- amorphous InGaZnO₄ with a low mass density of 5.53 g cm⁻³, O atom (bonded to 1 Ga and 2 Zn; 3.23 Å from the defect) at interstitial H (charge -1; as H on metal; nearest metals Zn at 1.7 Å, Zn at 1.7 Å, Ga at 3.3 Å, Zn at 3.5 Å and In at 3.7 Å): DFT-r2SCAN (remark: not checked against measurements; a learned potential made the glass; usually not the lowest form at this charge; without the cell's charged background, about 0.2 eV higher per unit of positive charge; with the core hole its sign may differ) O 1s binding energy shift without final-state effects, relative to the O average in the defect-free film -0.07 eV, initial-state O 1s core-level shift (CLS) from the same atom's binding energy in the pristine structure 0.25 eV